Re8CuSi5 (P4/mmm, tetragonal) by r2SCAN → bulk modulus B 304 GPa